DFT results

formula & symmetry & system & method & remark & result \\
\hline
melt-quenched amorphous InGaZnO$_{4}$ (quench rate 270 K/ps) & - & In atom (neighbours O at 2.03, 2.11, 2.14, 2.20 and 2.22 Å; nearest metal In at 3.19 Å; 4.32 Å from the defect) at an O vacancy with one H 3.0 Å away (charge 0; as H on metal; the missing O was bonded to 1 In, 1 Ga and 1 Zn; the metals nearest to the vacant site are Zn at 1.7 Å, In at 2.1 Å, Ga at 2.5 Å, Zn at 3.2 Å and Zn at 3.5 Å) & HSE06 on r²SCAN geometries & a learned potential made the glass; this form is never the stable one in HSE06 & local s spin magnetization inside the PAW sphere 0.002 electrons; p-electron spin moment of the atom within its PAW sphere 0.001 electrons; d spin density integrated over the atom's PAW sphere 0.001 electrons \\
amorphous indium-zinc oxide (2:1 In:Zn) & - & 16 O atoms (those within 4 Å of the defect) at an O vacancy holding one H (charge -1; as H on metal; the missing O was bonded to 3 In; nearest metals In at 1.8 Å, In at 2.1 Å, In at 2.7 Å, In at 3.5 Å and In at 3.6 Å) & r2SCAN & not checked against measurements; a learned potential made the glass; it may ionize in a larger cell; metals trap two of the electrons, and in HSE06 such forms are almost never as stable as charge +1; without the cell's charged background, about 0.2 eV higher per unit of positive charge & initial-state ⟨E$_{B}$(defect) − E$_{B}$(no defect)⟩ for the O 1s level of the same atoms -0.01 eV \\
zinc-blende boron nitride & - & Mn$_{B}$ center & r2SCAN & this charge state isn't settled & d$_{NN}$(Mn–N) at q = +1 1.74 Å; Mn off-site displacement, q = +1 0.02 Å; d$_{NN}$(Mn–N) at q = 0 1.77 Å; Mn off-site displacement, q = 0 0.01 Å \\
diamond cubic Si & Fd-3m & Ga on Si's site next to interstitial Mn, charge +1, spin 5/2, about C3v symmetry & PBEsol on HSE06 geometries & - & combined contribution of all gallium atoms to the net spin magnetisation 0.09 electrons; combined contribution of all manganese atoms to the net spin magnetisation 3.45 electrons; combined contribution of all silicon atoms to the net spin magnetisation 1.46 electrons \\
H diffusion along the coincidence interface of Mo(110) with Ti(0001) & - & 15:14 surface cells in registry, relative rotation 0.4°, titanium strained by 1.4% and -0.6% & RPBE & the same calculation in r2SCAN missed its lab check; an idealized interface; the defect probably lies lower away from the interface; a lower structure of the clean boundary exists & ΔE(H_i) relative to the most stable H state there 0.00 eV \\
Ir(111) (clean) & - & band of the rock of CH3 bonded to Al and Ir (the lower in wavenumber of 2 such; one mode per cell) at the reacting site before the step Cl* + AlMe2* → AlMe2Cl (earlier: AlMe2Cl monomer dissociates at its bond to Cl), 1.0 nm² surface cell & r²SCAN+rVV10 & not checked against measurements & infrared intensity per cell for polarization perpendicular to the surface 11 km/mol \\
Hf(OtBu)4 adsorbed on Si0.5Ge0.5(100)-(2×1), with one H on each dimer atom & - & molecular adsorption, coverage 0.41 nm⁻² & rev-vdW-DF2//r²SCAN+rVV10 & not checked against measurements; one random arrangement of the alloy & ΔE$_{ads}$ (negative means binding) -0.63 eV \\
m-HfO$_{2}$($\bar{1}$11) fluorinated to 18.3 F atoms/nm² & - & one impact of a neutral 50 eV Ar atom, incident at 75° from the normal, on a line that passes 0.66 Å from F 1.8 Å above the top and 1.29 Å from F 1.0 Å above the top, slab at 0 K & r²SCAN molecular dynamics & not checked against measurements; one trajectory, not a mean & kinetic energy of the reflected argon atom 29.72 eV; scattered Ar energy normalized to its incident energy 59.4 %; off-normal exit angle of the reflected Ar projectile 73 °; change in flight direction of the Ar projectile on reflection 33 ° \\
alpha-quartz silica & - & Zr$_{Si}$-Sn$_{Si}$, most stable configuration of each charge state & DD-r²SCAN & the supercell may bias an open shell's anisotropy; not checked against measurements & lowest principal value of the elastic dipole tensor for q = +1, E$_{F}$ = E$_{VBM}$ (positive = expansive) -3.6 eV; middle eigenvalue of the elastic dipole tensor, charge state +1, E$_{F}$ at the valence band maximum (positive for lattice expansion) 1.6 eV; highest principal component of the elastic dipole tensor, P$_{max}$ (charge state +1, Fermi level at the valence band maximum, positive for expansion of the host) 12.0 eV \\
Sb_Sn-doped Zn$_{2}$SnO$_{4}$ (P$_{4122}$) at 12.5% site fraction, 1.5×10²¹ Sb/cm³ & - & non-SOC calculation, ordered array of neutral impurities, host at its undoped r2SCAN lattice constants & LAK on r²SCAN geometries & not checked against measurements; the Fermi level is uncertain & Fermi energy E$_{F}$ above the conduction-band minimum (CBM) 1.342 eV \\
the gas-phase insertion Ta(CH3)3Cl2 + GeH2 → Ta(GeH2Cl)(CH3)3Cl & - & - & ωB97X-D3(BJ) & the bond is only partly broken in the product & Hirshfeld atomic charge q(Ta) in the product 0.54 e; Hirshfeld atomic charge q(Ge) in the product 0.23 e \\
4H-silicon carbide & - & pair made of a missing carbon atom and substitutional vanadium on the silicon site, most stable configuration of each charge state & HSEsol & not checked against measurements & relaxation volume for q = -1, E$_{F}$ at the VBM -1.8 Å3; charge-state -1 relaxation volume, Fermi level pinned to the conduction band edge -2.1 Å3; formation energy shift per percent of tensile biaxial (001) strain, q = -1, at E$_{F}$ = E$_{V}$ -111 meV/%; formation energy strain slope, uniaxial tension ∥ [100], q = -1, E$_{F}$ − E$_{VBM}$ = 0 -44 meV/% \\
Si–Ge oxidation by HO$_{2}$⁻(aq) in SiGe modeled as the SiF$_{3}$-GeH$_{3}$ cluster & - & 3 extra explicit H2O, [etchant] = 1 M, multistep oxidation, not the lowest path found & LC-ωPBE-D3(BJ)/SMD//B3LYP-D4 & this method missed its lab check; rough, as a constrained structure stands in for a saddle; ωB97M-V's barriers for Ge and SiGe are far above those from measured etch rates & Gibbs free energy of activation ΔG‡ at 25 °C for the greatest climb from the reactants or any previously reached minimum 84.8 kJ/mol \\
CHCHCHCCH(a) → CHCCH(a) + C$_{2}$H$_{2}$(a), CoSi$_{2}$(110), Co/Si termination & - & - & optB88-vdW//rev-vdW-DF2 & the same calculation in rev-vdW-DF2 missed its lab check & reaction barrier measured from the adsorbed reactant 1.75 eV \\
zinc oxide & - & Na$_{Zn}$-Na$_{Zn}$, charge -1, spin 1/2, about Cs symmetry, nucleus: O with 2 Zn at 1.98 Å and 2 Na at 2.25 to 2.27 Å, with the most spin & PBEsol on HSE06 geometries & another electronic state than HSE06's & ¹⁷O isotropic hyperfine coupling constant -12.5 MHz; electron–nuclear dipolar coupling constant T for ¹⁷O (A∥ = A$_{iso}$ + 2T) -49.9 MHz; electric quadrupole interaction constant eQV_zz/h of O-17 -3.83 MHz; atomic spin population (Voronoi partitioning) 0.356 electrons \\
β-gallium oxide & C2/m & Ti$_{Ga}$-Ca$_{Ga}$, most stable configuration of each charge state & DD-r²SCAN & the supercell may bias an open shell's anisotropy; not checked against measurements & lowest principal value of the elastic dipole tensor for q = +1, E$_{F}$ = E$_{VBM}$ (positive = expansive) 14.4 eV; middle eigenvalue of the elastic dipole tensor, charge state +1, E$_{F}$ at the valence band maximum (positive for lattice expansion) 18.3 eV; highest principal component of the elastic dipole tensor, P$_{max}$ (charge state +1, Fermi level at the valence band maximum, positive for expansion of the host) 20.8 eV \\
Zr-O scission by HO$_{2}$⁻(aq) (no O-O scission in the anion, ZrO$_{2}$ modeled as the cluster Zr(OH)$_{3}$-OZr(OH)$_{3}$) & - & plus 3 explicit H2O, etchant conc. 1 M, route beginning with attachment of the incoming group to the metal & ωB97M-V/SMD//B3LYP-D4 & this method missed its lab check; includes the metal's uptake of water; the metal may hold too few waters; forms with a further bridge, which can be much lower, were left out & fourth transition-state free energy with respect to infinitely separated reactants (zirconium–oxygen bond cleavage, 25 °C) -99.4 kJ/mol; ΔG(separated reactants → product complex) at 25 °C -108.8 kJ/mol \\
Zr–O bond cleavage by HCl in the zirconium silicate cluster model Zr(OSiH$_{3}$)$_{2}$(OH)-OSiH$_{3}$ in aqueous solution & - & microsolvated by 3 additional waters, etchant at 1 mol L⁻¹ with its components already associated, alternative to the lowest-energy path found, new group first adds to the metal & PBE0-D3(BJ)/SMD//B3LYP-D4 & this method missed its lab check; the metal has fewer neighbors than in many solids, so may react far more easily than its film; the metal may hold too few waters; ωB97M-V's barriers on metals are below measured ones; forms with a further bridge, which can be much lower, were left out & Gibbs free energy of activation ΔG‡ at 25 °C for the greatest climb from the reactants or any previously reached minimum 101.0 kJ/mol \\
Ti$_{2}$CN & I4$_{1}$/amd & yttrium diffusion by exchange with a vacancy, atomically ordered alloy, impurity substituting for titanium and paired with a vacant titanium site & r2SCAN & - & QTAIM charge of Y in the ground-state configuration 1.80 e; magnetic moment of Y in the lowest-energy state 0 μB; defect-induced volume change upon relaxation, lowest-energy state 8.8 Å3; shortest Y-N distance in the lowest-energy state 2.21 Å; shortest Y-C distance in the lowest-energy state 2.25 Å \\
Si3N4 on Si(111) & - & N vacancy (charge +1; 1.2 Å into the amorphous Si3N4 from the interface; nearest its centre are Si at 1.6 Å, Si at 1.7 Å and N at 2.6 Å) in a stack & PBEsol on HSE06 geometries & atoms' shifts narrowly missed their lab check; one small model of the interface; atoms move off their sites & change in initial-state Si 2p binding energy caused by the defect at one atom 3.1 Å from its centre 0.61 eV; change in initial-state N 1s binding energy caused by the defect at one atom 3.1 Å from its centre 0.64 eV; change in initial-state N 1s binding energy caused by the defect at one atom 3.3 Å from its centre 0.45 eV; change in initial-state Si 2p binding energy caused by the defect at one atom 3.3 Å from its centre 0.74 eV; change in initial-state Si 2p binding energy caused by the defect at one atom 3.4 Å from its centre 0.35 eV; initial-state contribution to the defect-induced N 1s binding-energy shift ΔE$_{B}$, averaged over 2 atoms at a distance of 3.5 Å from the defect center 0.22 eV \\
rearranged form of amorphous Si3N4 with NH2 and NH, then modified (added HF: 5.2 per nm²) & - & recoil ejection of SiF(NH2)2 from the surface, kick along the outward normal to the group SiF(NH2)2 as a whole, which has 1 Si-N bond to the surface and whose Si lies 1.87 Å below the highest atom, 1.16 nm² cell at 0 K & r2SCAN & a learned potential made the glass & average QTAIM charge of the N atoms directly bonded to it before the impulse -2.01 e \\
the reaction CH3C(CH2)N* → CH2C(CH2)N* + H* on Al/Cu-terminated η2-CuAl(001) (axes b < c < a) & - & - & RPBE//rev-vdW-DF2 & not checked against measurements & reaction energy at infinite separation of the adsorbed species 0.36 eV \\
dissociation of adsorbed CHCCH(O)CHCCH into adsorbed CHCCHCH(O)CC and H on Rh(100) & - & - & rev-vdW-DF2 & - & C-H bond length in the transition state (breaking bond) 1.60 Å; magnitude of the imaginary vibrational wavenumber at the saddle point, slab kept rigid 837 cm-1; transition-state net Bader charge of the adsorbate -1.14 e; ZPVE correction to the forward barrier height -0.14 eV \\
monolayer ZrSSe on monolayer SnSe$_{2}$, Se-Zr-S from the bottom, in AbC BcA stacking & - & stacking sequence read from the bottom up, capital letters denote anions, lattice-matched by strain & rev-vdW-DF2 & not checked against measurements & valence band maximum with respect to the top-surface vacuum level -5.863 eV; CBM energy referenced to the top-surface vacuum level -5.363 eV \\
amorphous gallium-zinc oxide (1:2 Ga:Zn) & - & O atom (neighbours Zn at 1.89 Å (which has 4 O), Zn at 1.92 Å (4 O), Zn at 2.00 Å (4 O), Zn at 2.13 Å (3 O); 3.31 Å from the defect) at an O vacancy (charge 0; the missing O was bonded to 1 Ga and 2 Zn; nearest metals Zn at 1.6 Å, Zn at 1.6 Å, Ga at 1.6 Å, Zn at 3.3 Å and Zn at 3.4 Å) & LAK ΔSCF on r²SCAN geometries & not checked against measurements; a learned potential made the glass & O 1s binding energy relative to the average for oxygen in the defect-free film -0.19 eV \\
lithium tantalate & R3c & LiNbO$_{3}$ structure, (0001) biaxial tension, equal in-plane strains, zero out-of-plane normal stress & r2SCAN & the structure may change to another form before the highest stress; past the first instability in r2SCAN & volume strain ε$_{V}$ at 23% in-plane biaxial strain 39.8 %; volume strain ε$_{V}$ at 23.5% in-plane biaxial strain 40.4 %; volume strain ε$_{V}$ at 24% in-plane biaxial strain 40.4 % \\
solid Li4(C4F9O)4 (C4F9O has SMILES [O-]C(C(F)(F)F)(C(F)(F)F)C(F)(F)F) & - & molecular solid crystallizing in P21/c, primitive cell containing 4 formula units & rev-vdW-DF2 & - & shortest intermolecular F···Li distance 3.71 Å \\
clean GaAs(111)B(2×2) slab & - & neutral Si atom on As's site, 1.66 nm² supercell & RPBE//r²SCAN+rVV10 & r2SCAN+rVV10 missed its lab check & 5th-layer-to-adatom segregation energy (negative if favourable) 0.02 eV; ΔE$_{seg}$, 5th atomic layer → outermost-layer site bearing an adatom (< 0 if favourable) -0.10 eV; segregation energy from the fifth atomic layer to a threefold top-layer site (negative if favourable) 0.51 eV; energy change on moving the solute from the fifth to the third atomic layer (negative if favourable) 0.02 eV \\
amorphous indium gallium zinc oxide with an atomic ratio of In:Ga:Zn = 3:1:2 & - & Ga atom (bonded to 4 O; 3.36 Å from the defect) at an O vacancy holding two H (charge +2; as one H on metal and a hydroxyl; the missing O was bonded to 4 In; nearest metals In at 2.1 Å, In at 2.3 Å, In at 2.3 Å, In at 2.6 Å and Ga at 3.5 Å) & r2SCAN & such values missed their lab check; a learned potential made the glass; the sign means little, as η is near 1 & ⁷¹Ga QCC (C_Q) 18.2 MHz; quadrupolar asymmetry parameter η$_{Q}$ 0.90 \\
amorphous indium gallium zinc oxide with an atomic ratio of In:Ga:Zn = 3:2:1 & - & 12 Zn atoms, pristine structure from quench run 4 & r²SCAN with semicore states & such values missed their lab check; a learned potential made the glass & overall mean magnitude of the ⁶⁷Zn NMR quadrupolar coupling C_Q 21.3 MHz; mean absolute ⁶⁷Zn quadrupolar coupling constant C_Q over the 7 sites coordinated by 4 O atoms 25.5 MHz; mean absolute ⁶⁷Zn quadrupolar coupling constant C_Q over the 5 sites coordinated by 5 O atoms 15.5 MHz \\
amorphous indium-zinc oxide (1:5 In:Zn) & - & O atom (bonded to 3 Zn; to 4 Zn without the defect; 2.52 Å from the defect) at an O vacancy (charge +2; the missing O was bonded to 1 In and 2 Zn; nearest metals In at 2.1 Å, Zn at 2.3 Å, Zn at 2.4 Å, Zn at 3.1 Å and Zn at 3.1 Å) & HSE06 on r²SCAN geometries & such values missed their lab check; a learned potential made the glass & ¹⁷O quadrupole coupling C_Q (eQV_zz/h) 2.79 MHz \\
one Hf atom on free-standing single-layer 1H-MoS$_{2}$ with a lone substitutional Re on one Mo position & - & saddle-point geometry for through-sheet diffusion & r²SCAN+rVV10 & - & out-of-plane distance from the centre plane of the sheet 0.81 Å; Q$_{B}$(Hf) 1.84 e; Hirshfeld magnetic moment of Hf 0.05 μB; net spin moment 1 μB; shortest Hf-S distance 2.32 Å; shortest Hf-Re distance 2.54 Å \\